First-principles data

CCHCCHO adsorbed on Ru(10-15)
functional: r2SCAN+rVV10//rev-vdW-DF2
remark: the same calculation in rev-vdW-DF2 missed its lab check
formation energy referenced to gas-phase CH4, H2O and H2: 4.03 eV

Rh(CH3C(O)CHC(CH2)O)(C2H4)2 on Rh(111)
functional: RPBE//rev-vdW-DF2
remark: the same calculation in rev-vdW-DF2 missed its lab check
formation energy referenced to solid Rh and gas-phase CH4, H2O and H2: 11.92 eV

Cl on O's site in amorphous In-Ga-Zn oxide (In:Ga:Zn = 5:1:6), at an O site originally bonded to Ga at 1.82 Å, In at 2.13 Å, In at 2.19 Å, Fermi level at the conduction band minimum, against ½Cl2 and ½O2
functional: HISS
remark: a learned potential made the glass; not checked against measurements; one site in one model
charged-state formation energy (q = +1): 1.81 eV
charged-state formation energy (q = -1): 4.28 eV

CHNH adsorbed on Al/Ir-terminated IrAl(110)
functional: r2SCAN+rVV10//rev-vdW-DF2
remark: the same calculation in rev-vdW-DF2 missed its lab check
formation energy referenced to gas-phase CH4, NH3 and H2: 1.12 eV

F-for-O substitution in amorphous Ga-Zn oxide with 1 Ga to every 2 Zn, n-type limit (EF at the CBM), chemical potentials set by ½F2 and ½O2, original first shell of the O site: Ga at 1.82 Å, Zn at 1.92 and 1.99 Å
functional: r2SCAN
remark: a learned potential made the glass; not checked against measurements; one site in one model; includes a lasting rearrangement of the glass
charged-state formation energy (q = -1): 0.78 eV

F_i in amorphous InGaZnO4 generated with a cooling rate of 270 K/ps, site of a threefold-coordinated fluoride anion at charge -1, F bound to In at 2.17 and 2.17 Å and Zn at 2.27 Å, EF at the bottom of the conduction band, ½F2 reference
functional: HSE06 (relaxed in HSE06)
remark: a learned potential made the glass; not checked against measurements; one site in one model
charged-state formation energy (q = -1): -3.19 eV

amorphous In2O3 with one O atom replaced by F, O site with In nearest neighbors at 2.10, 2.18, 2.21 and 2.22 Å before doping, EC − EF = 0, energies referred to ½F2 and ½O2
functional: DD-PBE0
remark: a learned potential made the glass; not checked against measurements; one site in one model; includes a lasting rearrangement of the glass
charged-state formation energy (q = -1): 0.48 eV

Cp adsorbed on Al/Ni-terminated NiAl(110)
functional: RPBE//rev-vdW-DF2
remark: the same calculation in rev-vdW-DF2 missed its lab check
ΔE_form (ref. CH4(g) and H2(g)): 7.09 eV

CHOH(ads) on RuAl(100) with Al termination
functional: optB88-vdW//rev-vdW-DF2
remark: the same calculation in rev-vdW-DF2 missed its lab check
formation energy referenced to gas-phase CH4, H2O and H2: 1.78 eV

N on O's site in amorphous In-Ga-Zn oxide (In:Ga:Zn = 3:1:2), at an O site originally bonded to Ga at 1.88 Å, Zn at 2.01 Å, In at 2.10 Å, In at 2.16 Å, Fermi level at the conduction band minimum, against ½N2 and ½O2
functional: r2SCAN
remark: a learned potential made the glass; not checked against measurements, and a related check on crystals missed; a single hole may be bound too weakly; one site in one model; may include the glass's own relaxation
charged-state formation energy (q = 0): 4.57 eV

cyclic adsorbate cyclo[CCCHCHCHCH] on an Ir(111) slab
functional: rev-vdW-DF2
remark: this method missed its lab check
ΔE_form (ref. CH4(g) and H2(g)): 5.90 eV

atomic H adsorbed on Si-terminated C54-TiSi2(111) precovered with 8.8 Br per nm², lateral cell area: 1.36 nm²
functional: r2SCAN+rVV10//rev-vdW-DF2
remark: the same calculation in rev-vdW-DF2 missed its lab check on clean surfaces; the surface itself rearranges; the layer has a lower arrangement that the search missed; the search may have missed a lower arrangement of the layer; may include a further rebuilding of the surface; the layer is metastable
ΔE_form, H2(g) reference: -0.38 eV
ΔE_ads relative to the clean surface (positive = weaker adsorption): -0.07 eV

Ti2CN (#141), neutral Vac_Ti center, atomically ordered alloy
functional: PBEsol on r2SCAN geometries
remark: not checked against measurements
E_f (bulk Ti reference): 6.03 eV

(N2)_i in a-InGaO (In:Ga = 1:1), cavity-adjacent position occupied in the 0 charge state by molecular N2, both N atoms uncoordinated by metal, εF at the CBM, chemical potential taken from N2 gas
functional: HISS
remark: a learned potential made the glass; not checked against measurements; without dispersion; one site in one model
charged-state formation energy (q = 0): 1.29 eV

SiHCH2CHCH2 adsorbed on CoSi(100) exposing both Co and Si atoms
functional: rev-vdW-DF2
remark: this method missed its lab check
formation energy referenced to gas-phase CH4, SiH4 and H2: 1.02 eV

Mo self-adatom on the (110) face of BCC Mo, bulk-truncated surface
functional: PBEsol
remark: not checked against measurements
ΔEf (bulk reference): 1.28 eV